Calculated properties

fcc Pd(100)/tetragonal YSi₂(001) interface | r2SCAN+rVV10 | separation work 5.38 J/m² | minimum atom–atom distance between film and substrate 2.33 Å | work function difference (Pd minus YSi₂) 0.689 eV
Mo(110)/ZrSiO₄(100) (zircon type) | r2SCAN+rVV10 (remark: this method failed a lab check: a work of adhesion's change between two substrates) | ideal work of separation (W_sep) 1.28 J/m² | work of adhesion (lesser of the work of separation and twice the metal surface energy) 1.28 J/m² | Young contact angle θY 128 °
monoclinic Pt₅Se₄(001)/cubic VH₂(110) interface | r2SCAN+rVV10 | separation work 1.76 J/m² | minimum atom–atom distance between film and substrate 2.12 Å | work function difference (Pt₅Se₄ minus VH₂) 1.61 eV
rhombohedral AlF₃(0001)/rhombohedral GaF₃(0001) interface, coincidence cell 3 | r2SCAN+rVV10 | separation work 2.88 J/m² | minimum atom–atom distance between film and substrate 1.81 Å | interface dipole potential step ΔV 1.22 eV
orthorhombic BaSiO₃(001)/rhombohedral KHoS₂(101̄4) interface | r2SCAN+rVV10 | separation work 0.611 J/m² | minimum atom–atom distance between film and substrate 2.18 Å | interface dipole potential step ΔV -0.981 eV
I-42d CuInSe2(103) on I-42m Cu2CdGeSe4(103) | r2SCAN+rVV10 | separation work 1.25 J/m² | minimum atom–atom distance between film and substrate 2.38 Å | interface dipole potential step ΔV 0.379 eV
Mo(110) on HfO2(001) (baddeleyite structure) | r2SCAN+rVV10 (remark: this method failed a lab check: a work of adhesion's change between two substrates) | ideal work of separation (W_sep) 2.21 J/m² | work of adhesion (lesser of the work of separation and twice the metal surface energy) 2.21 J/m² | Young contact angle θY 110 °
cubic SrTiO₃(100)/tetragonal RbN₃(001) interface | r2SCAN+rVV10 | separation work 0.688 J/m² | minimum atom–atom distance between film and substrate 2.20 Å | interface dipole potential step ΔV 3.30 eV
I-4 Zr3Te(100) on R32 Ni3Se2(10-11) | r2SCAN+rVV10 | separation work 2.57 J/m² | minimum atom–atom distance between film and substrate 2.42 Å | work function difference (Zr₃Te minus Ni₃Se₂) -1.38 eV
cubic SrF₂(111)/antifluorite Na₂Te(110) interface, coincidence cell 2 | r2SCAN+rVV10 | separation work 0.369 J/m² | minimum atom–atom distance between film and substrate 2.24 Å | interface dipole potential step ΔV -0.724 eV
P42/mnm CrO2(100) on Cmcm TiSi2(010), fit 4 | r2SCAN+rVV10 | separation work 3.29 J/m² | minimum atom–atom distance between film and substrate 1.79 Å | work function difference (CrO₂ minus TiSi₂) 2.63 eV
Ir(111) on CuAlO2(01−12) (delafossite structure) | r2SCAN+rVV10 (remark: this method failed a lab check: a work of adhesion's change between two substrates) | ideal work of separation (W_sep) 1.46 J/m² | work of adhesion (lesser of the work of separation and twice the metal surface energy) 1.46 J/m² | Young contact angle θY 120 °
R-3m PtCoO2(0001) on I4/mmm In(001), fit 4 | r2SCAN+rVV10 | separation work 4.24 J/m² | minimum atom–atom distance between film and substrate 2.57 Å | work function difference (PtCoO₂ minus In) 1.35 eV
cubic BaNbO₃(100)/cubic VN(100) interface | r2SCAN+rVV10 | separation work 2.88 J/m² | minimum atom–atom distance between film and substrate 2.09 Å | work function difference (BaNbO₃ minus VN) -1.29 eV
tetragonal ZnGa₂Se₄(100)/cubic ZnSe(100) interface | r2SCAN+rVV10 | separation work 1.58 J/m² | minimum atom–atom distance between film and substrate 2.36 Å | interface dipole potential step ΔV -0.579 eV
F-43m GaAs(110) on F-43m LiZnP(110) | r2SCAN+rVV10 | separation work 1.54 J/m² | minimum atom–atom distance between film and substrate 2.41 Å | interface dipole potential step ΔV 0.850 eV